Computed values

## interstitial Li in amorphous HfAl<sub>2</sub>O<sub>5</sub>, E<sub>F</sub> at midgap
HSE06 on r²SCAN geometries results
remark: not checked against measurements; a learned potential made the glass
most stable charge state: 1 e

## IrO2 (space group P42/mnm), dissolved V, rich limits set by the pure elements or spontaneous vacancies, ignoring other compounds
optB86b-vdW on r²SCAN geometries results
remark: the same calculation in r2SCAN missed its lab check
equilibrium activation energy Q for diffusion via Ir vacancies in the Ir-rich limit, measured from its lowest-energy site: 6.92 eV
Q (V_Ir mechanism, equilibrium, O-rich, from the most stable site): 4.09 eV

## amorphous HfO2 with 6.7 OH per nm², N atom (bonded to 2 C and Si) of intact adsorbed SiH2(NMe2)2, coverage 0.84 per nm²
PBEsol ΔSCF on r²SCAN+rVV10 geometries results
remark: not checked against measurements; one small patch, and a learned potential made the glass
core-level N 1s binding-energy shift (relative to N bonded to 2 C and Si in gaseous SiH2(NMe2)2): -0.68 eV

## amorphous oxide with a metal composition of In:Ga:Zn = 1:4:1, O atom (bonded to 1 In and 2 Ga at 1.82 to 2.21 Å), sample 8, generated by quenching, no defect introduced
HSE06 on r²SCAN geometries results
remark: such values missed their lab check; a learned potential made the glass
NQCC C_Q for ¹⁷O: 5.13 MHz

## an antiparallel bilayer of boron phosphide sliding from Ab Ba to Ab Cb stacking, sites lettered from the bottom, anions in capitals
LDA results
remark: not checked against measurements
fixed lattice constant (a = a<sub>monolayer</sub>): 3.181 Å

## cubic SrTiO<sub>3</sub> (space group #221), Pt interstitial
HSE06 results
remark: a lower state may be missing; spin-orbit coupling matters here, and is left out; less sure for a partly filled d or f shell; a charge may not be stable; the host's gap is unsure; this method missed its lab check
ε(+4/+3) − E<sub>v</sub>: 0.22 eV
E<sub>c</sub> − ε(+4/+3): 3.12 eV

## indium zinc oxide (amorphous, 5 In per 1 Zn), O atom (bonded to 3 In; to 4 In without the defect; 2.88 Å from the defect) at an O vacancy holding one H (charge -1; as H on metal; the missing O was bonded to 4 In; nearest metals In at 1.7 Å, In at 2.4 Å, In at 2.4 Å, In at 2.8 Å and Zn at 3.4 Å)
HSE06 on r²SCAN geometries results
remark: such values missed their lab check; a learned potential made the glass; metals trap two of the electrons, and in HSE06 such forms are almost never as stable as charge +1; the sign means little, as η is near 1
NQCC C_Q for ¹⁷O: 4.68 MHz

## amorphous oxide with a metal composition of In:Ga:Zn = 5:1:6, In atom (bonded to 5 O; 2.58 Å from the defect) at interstitial H (charge -1; as H on metal; nearest metals Zn at 1.6 Å, In at 2.6 Å, Zn at 2.7 Å, Ga at 3.1 Å and Zn at 3.1 Å)
r²SCAN results
remark: such values missed their lab check, which had only other elements; a learned potential made the glass; usually not the lowest form at this charge; includes a lasting rearrangement of the glass
¹¹⁵In C_Q: 142 MHz
asymmetry parameter η of the electric field gradient tensor: 0.55